| Crystal | Symmetry | Theory | Cell volume per atom [Å³/atom] |
|---|---|---|---|
| Tb4Pt3Zn | Pm, #6 | r²SCAN | 22.4 |
| NaAl(SO4)2 | C2/m, #12 | r2SCAN+rVV10 | 11.3 |
| TlSn2Br5 | I4/mcm, #140 | r2SCAN+rVV10 | 30.6 |
| Ag16Ga8Al8TeSe31 | P1 | HSEsol | 24.2 |